| Compound | Symmetry | Functional | Remark | Enthalpy of formation [eV/atom] |
|---|---|---|---|---|
| Cr<sub>3</sub>Pd | Pm-3n, cubic | RPA@r²SCAN | doubtful: it includes the strain energy of another functional's geometry | 0.18 |
| Sc<sub>2</sub>Zn<sub>2</sub>Al | P4/mbm, tetragonal | AM05 | doubtful: it includes the strain energy of another functional's geometry | -0.34 |
| La5YIn6 | Immm | r²SCAN+D3(BJ)+SOC | doubtful: it includes the strain energy of another functional's geometry | -0.65 |
| Sc<sub>3</sub>Hf<sub>2</sub>N<sub>4</sub> | C2/m, monoclinic | r²SCAN+SOC | doubtful: it includes the strain energy of another functional's geometry | -1.88 |